With PBE+D3(BJ), we obtain for a two-dimensional (2D) nanosheet of PdTiMoS6 (space group Cm) (2-layer slab) a mean distance to the nearest neighbour of 2.381 Å, a height between the outermost atoms of 9.241 Å and a mean spacing of the layers of 5.607 Å.
With DFT-LDA, we obtain for a sulfur atom occupying a phosphorus lattice site (site 1 of 2) in Al3InGa2P3As3 (space group Cm) (1 of 9 replaced) (remark: doubtful: it includes the strain energy of another functional's geometry) a substitution energy of 0.1 eV.
Calculations on HfWO4(010) surface (space group Cmmm) (6.9 Å thick) with DFT (PBEsol) yield a work function of 3.8 eV.
Calculations on a two-dimensional (2D) nanosheet of ordered Hf0.5Zr0.5Se2 (space group C2/m) (2-layer slab) with rSCAN yield a computed band gap of 0.6 eV.
Calculations on ordered Ge0.5SiSn0.5C(100) surface (space group Imm2) (6.2 Å thick) with DFT (PBEsol) yield a surface energy of 1.7 J/m2.
Calculations on the neutral indium vacancy (next to 1 P and 3 Sb) in ordered InP0.5Sb0.5 (space group R3m) (32-atom supercell) with r2SCAN+rVV10 (remark: doubtful: the moment doesn't fit the electron count, so bands are partly filled on this k-mesh) yield a net spin moment of the cell of 0.704 μB and a largest spin moment on one atom of 0.112 μB.
With HSE06 hybrid DFT, we obtain for ordered AlP0.4As0.6(11-20) surface (space group R3m) (4.0 Å thick) a computed smallest direct gap of 2.919 eV.
With DFT (PBEsol), we obtain for ScGaAlN3 (space group Imm2) a lattice constant a of 3.000 Å, a lattice constant b of 4.338 Å, a lattice constant c of 8.948 Å, a density of 5.238 g/cm³, a mean distance to the nearest neighbour of 2.070 Å and a shortest distance between two atoms of 2.034 Å.